First-principles data

When F hopping between interstitial positions in IrSi [Pnma, orthorhombic] (host Si pushed off its site and replaced by F in the relaxed initial state) is calculated with PBEsol on rescaled r2SCAN geometries (remark: not checked against measurements; the barrier along one axis is at rougher settings; one hop wasn't confirmed by a DFT saddle, so a barrier may be higher), the diffusion barrier along [010] without ZPE correction is 0.41 eV and the diffusion barrier along [010] with r2SCAN zero-point correction is 0.39 eV.
We ran r2SCAN+rVV10 on rescaled r2SCAN geometries on Br hopping between interstitial positions in MoN [Pnma, orthorhombic] (host N pushed off its site and replaced by Br in the relaxed initial state) (remark: not checked against measurements; the small cell strains the interstitial, raising its energy; the small cell strains the saddle, raising its energy; the barrier along one axis is at rougher settings; one hop wasn't confirmed by a DFT saddle, so a barrier may be higher; a lower path may have been missed) and found that its diffusion barrier along [010] without ZPE correction is 4.90 eV and its diffusion barrier along [010] with r2SCAN zero-point correction is 4.88 eV.